Q: What does PBEsol give for Y6BeSe5 (C2/m)?
A: The phonon-limited electrical resistivity at 300 K in the lowest-resistivity direction is 33.26 uOhm cm, the resistivity anisotropy ρ_max/ρ_min is 1.03, the phonon contribution to the electrical resistivity at 77 K (Ziman formula) is 5.32 uOhm cm, the phonon-limited (1/ρ)(dρ/dT) at T = 300 K is 0.372 % per K, the electron momentum relaxation time at 300 K (Drude model) is 13.4 fs and the DFT-PBEsol intraband plasma frequency is 3.29 eV.

Task: estimate the r2SCAN result for La2PtGe (Amm2).
Answer: formation energy per atom -1.10 eV atom⁻¹

Q: What does r2SCAN give for a (211)-oriented Sc2Ti2O7 surface (Fd-3m) (remark: perhaps lowered by a distortion)?
A: The surface energy σ is 1.12 J/m^2.

Q: What does r²SCAN+rVV10 give for Rb2PdF6 (P63mc)?
A: The theoretical density is 4.52 g/cm^3, the energy above the convex hull of competing phases is -70 meV atom⁻¹ and the crystal binding energy relative to isolated atoms is 3.65 eV atom⁻¹.

Task: estimate the r²SCANh result for Pb3Zn3WO6(PO4)2 (P321).
Answer: calculated direct gap E_g^dir 4.43 eV, calculated band gap including spin-orbit coupling 4.24 eV, theoretical density 6.79 g/cm^3 and energy above the convex hull of competing phases -4 meV atom⁻¹

Task: estimate the r²SCAN+rVV10 result for La2GaTe (Cmcm).
Answer: net spin moment 0.00 Bohr magnetons per atom

Q: What does r²SCAN+U give for Cu2CdO4 (I4_1/amd)?
A: The calculated E_g is 1.05 eV.

Task: estimate the strained cells' stresses (r²SCAN+rVV10) result for AsSe2 (P2_1).
Answer: P-wave modulus M as provided to AMSET 33 GPa